DFT (r2SCAN) gives an ordered alloy with Ge on 1 of 8 In sites in InP (space group F-43m) (neutral In7GeP8 cell of symmetry F-43m, in shear on (111) along [11-2], other stresses relaxed) a distance between the In-P neighbours that the load stretches most (at 38.5% shear strain) of 2.697 Å and a distance between the In-P neighbours that the load stretches most (at 42% shear strain) of 2.752 Å.